At the r2SCAN meta-GGA level, a Ga atom (bonded to 4 O; 3.99 Å from the defect) at interstitial H (charge +1; as a hydroxyl; nearest metals Zn at 2.3 Å, Ga at 2.4 Å, In at 2.5 Å, In at 2.8 Å and Zn at 3.0 Å) in amorphous InGaZnO4 (cooled at 3 K/ps) (remark: such values missed their lab check; a learned potential made the glass; includes a lasting rearrangement of the glass) shows a ⁷¹Ga C_Q of 24.1 MHz and an electric field gradient asymmetry parameter of 0.16. According to HSE06 on r2SCAN geometries, a Ga atom (bonded to 4 O; 2.46 Å from the defect) at interstitial H (charge +1; as a hydroxyl; nearest metals Ga at 2.4 Å, Ga at 2.5 Å, In at 2.6 Å, In at 2.9 Å and In at 3.1 Å) in amorphous In-Ga oxide (In:Ga = 1:2) (remark: such values missed their lab check; a learned potential made the glass) has a ⁷¹Ga C_Q of 8.2 MHz. At the HSE06 on r2SCAN geometries level, a Ga atom (bonded to 4 O; to 5 O without the defect; 3.46 Å from the defect) at an O vacancy (charge 0; the missing O was bonded to 2 In and 1 Ga; nearest metals Ga at 1.5 Å, In at 1.7 Å, In at 2.7 Å, Ga at 3.1 Å and Ga at 3.2 Å) in In-Ga-O in the amorphous phase (In:Ga at. ratio 1:1) (remark: such values missed their lab check; a learned potential made the glass) shows a ⁷¹Ga C_Q of -17.3 MHz. At the LAK on r2SCAN geometries level, a Ga atom (bonded to 5 O at 1.89 to 1.99 Å) in non-crystalline Ga2O3 (defect-free, melt-quenched sample 2) (remark: such values missed their lab check; a learned potential made the glass) shows a ⁷¹Ga C_Q of 13.9 MHz. At the r2SCAN meta-GGA level, a Ga atom (bonded to 4 O; 3.56 Å from the defect) at interstitial H (charge -1; as a hydroxyl; nearest metals Ga at 2.4 Å, Ga at 2.4 Å, Ga at 2.5 Å, In at 2.7 Å and In at 2.9 Å) in non-crystalline In–Ga–Zn oxide with [In]:[Ga]:[Zn] = 1:4:1 (remark: such values missed their lab check; a learned potential made the glass; metals trap two of the electrons, and in HSE06 such forms are almost never as stable as charge +1; includes a lasting rearrangement of the glass) shows a ⁷¹Ga C_Q of 22.3 MHz and an electric field gradient asymmetry parameter of 0.47. At the HSE06 on r2SCAN geometries level, a Ga atom (bonded to 4 O; 3.64 Å from the defect) at interstitial H (charge +1; as a hydroxyl; nearest metals In at 2.7 Å, Ga at 2.9 Å, In at 2.9 Å, Ga at 3.2 Å and Ga at 3.3 Å) in non-crystalline In–Ga–Zn oxide with [In]:[Ga]:[Zn] = 1:2:1 (remark: such values missed their lab check; a learned potential made the glass; includes a lasting rearrangement of the glass) shows a ⁷¹Ga C_Q of -21.4 MHz.